[r2SCAN-D4//ωB97X-D3(BJ)] gaseous RuCl3F (remark: a ground state's spin is unsure): ΔEST (triplet minus singlet) = 2.2 kJ mol⁻¹, energy of the quintet relative to the singlet = -27.9 kJ/mol